| Crystal | Symmetry | Case | Method | Remark | Lowest principal value of the migration dipole tensor, P_saddle − ⟨P_ground⟩ with the ground state averaged over its orientations (positive when it dilates the lattice) [eV] | Intermediate principal value of the saddle-point elastic dipole tensor relative to the orientation-averaged ground state (positive = expansive) [eV] | max. principal value of the migration dipole tensor, transition state minus orientational average of the ground state (> 0 for expansion) [eV] |
|---|---|---|---|---|---|---|---|
| α-Al2O3 | - | vacancy-assisted diffusion of substitutional C on O sites, path: the lowest for long-range travel, charge -2 | r²SCAN | a rival form or path lies close; not checked against measurements | 0.9 | 7.4 | 8.6 |
| c-Si | - | interstitial Al (Al(i)) diffusion, path: the lowest for long-range travel, charge +1 | GGA-PBEsol | a rival form or path lies close; the same calculation in r2SCAN missed its lab check | -2.7 | -1.2 | 5.5 |
| CuAu-I ordered InGaAs2 | P-4m2 | Ge migration by the interstitial mechanism, an ordered alloy, path: the lowest for long-range travel within one plane, charge +2 | GGA-PBEsol | a rival form or path lies close; not checked against measurements | -4.1 | -1.6 | 7.0 |
| 3C-SiC | - | interstitial Ge (Ge(i)) diffusion, path: the lowest for long-range travel, charge +4 | HSE06 | not checked against measurements | -4.8 | 6.6 | 13.0 |
| wurtzite GaN | P6_3mc, no. 186 | interstitial Ti (Ti(i)) diffusion, path: the lowest for long-range travel within one plane, charge +3 | HSE06 | the supercell may bias an open shell's anisotropy; not checked against measurements | -4.7 | 6.4 | 12.7 |
| anatase TiO2 | I4_1/amd, no. 141 | vacancy-assisted diffusion of substitutional C on O sites, path: the lowest for long-range travel along one line, charge 0 | r²SCAN | a rival form or path lies close; not checked against measurements | -2.2 | 1.0 | 6.7 |
| InGaZnO4 | P2/m, no. 10 | interstitial S (S(i)) diffusion, with its cations ordered, path: the lowest for long-range travel along one line, charge 0 | GGA-PBEsol | a rival form or path lies close; not checked against measurements | -9.3 | 1.9 | 9.3 |
| bixbyite In2O3 | - | vacancy-assisted diffusion of substitutional Sn on In sites, path: the lowest for long-range travel, charge -2 | GGA-PBEsol | a rival form or path lies close; not checked against measurements | -5.4 | 2.0 | 6.4 |
| hexagonal La2O3 | P-3m1, no. 164 | vacancy-assisted diffusion of substitutional F on O sites, path: the lowest for long-range travel within one plane, charge +3 | GGA-PBEsol | the pair may not be bound; a rival form or path lies close; not checked against measurements | 1.0 | 4.2 | 5.9 |
| wurtzite ZnO | P63mc | Si migration by the vacancy mechanism, path: the lowest for long-range travel within one plane, on Zn's site, paired with a vacancy of Zn, charge 0 | r²SCAN | a rival form or path lies close; not checked against measurements | -8.2 | -1.4 | 1.1 |
| bcc W | - | interstitial B (B(i)) diffusion, path: the lowest for long-range travel | RPBE | the same calculation in PBEsol missed its lab check | -11.1 | 8.4 | 8.4 |
| body-centered cubic Mo | - | vacancy-assisted diffusion of substitutional Zn on Mo sites, path: the lowest for long-range travel | GGA-PBEsol | this method missed its lab check | -3.6 | 1.8 | 2.8 |
| ordered Hf0.5Zr0.5O2 | Pc, no. 7 | interstitial C (C(i)) diffusion, an ordered alloy, path: the lowest for long-range travel along one line, charge -2 | HSE06 | a rival form or path lies close; not checked against measurements | -12.6 | -4.5 | 7.4 |
| rutile SnO2 | P42/mnm | Cu migration by the interstitial mechanism, path: the lowest for long-range travel along one line, charge +1 | GGA-PBEsol | not checked against measurements | -2.3 | -2.3 | -1.9 |
| rock-salt TiN | Fm-3m | Ta migration by the vacancy mechanism, path: the lowest for long-range travel, on Ti's site, paired with a vacancy of Ti | RPBE | not checked against measurements | 4.3 | 5.9 | 29.7 |
| monoclinic ZrO2 | - | interstitial Ru (Ru(i)) diffusion, path: the lowest for long-range travel along one line, charge +4 | GGA-PBEsol | a rival form or path lies close; the supercell may bias an open shell's anisotropy; not checked against measurements | 1.8 | 11.9 | 16.1 |
| ZB InP | - | interstitial Al (Al(i)) diffusion, path: the lowest for long-range travel, charge +3 | GGA-PBEsol | the same calculation in r2SCAN missed its lab check | -5.2 | -3.4 | -0.8 |
| zinc-blende SiGe | F-43m | Co migration by the interstitial mechanism, an ordered alloy, path: the lowest for long-range travel, charge +1 | r²SCAN | a rival form or path lies close; not checked against measurements | 1.3 | 1.5 | 3.5 |
| Rh | Fm-3m, no. 225 | vacancy-assisted diffusion of substitutional W on Rh sites, path: the lowest for long-range travel | RPBE | a rival form or path lies close; the same calculation in PBEsol missed its lab check | -1.7 | 0.7 | 10.5 |
| body-centered cubic Ta | - | vacancy-assisted diffusion of substitutional W on Ta sites, path: the lowest for long-range travel | r²SCAN | the same calculation in PBEsol missed its lab check | 0.4 | 1.3 | 1.3 |
| C | Fd-3m, no. 227 | vacancy-assisted diffusion of substitutional B on C sites, path: the lowest for long-range travel, charge -2 | GGA-PBEsol | the pair may not be bound; the same calculation in r2SCAN missed its lab check | -26.6 | 7.3 | 14.6 |
| α-Al | - | vacancy-assisted diffusion of substitutional Cu on Al sites, path: the lowest for long-range travel | r²SCAN | a rival form or path lies close; the same calculation in PBEsol missed its lab check | -0.2 | 3.2 | 4.8 |
| ferroelectric orthorhombic HfO2 | - | interstitial B (B(i)) diffusion, path: the lowest for long-range travel along one line, charge -1 | r²SCAN | a rival form or path lies close; not checked against measurements | -2.5 | 3.8 | 16.5 |
| wurtzite AlN | P63mc | Pd migration by the interstitial mechanism, path: the lowest for long-range travel within one plane, charge 0 | GGA-PBEsol | not checked against measurements | 0.3 | 3.4 | 7.6 |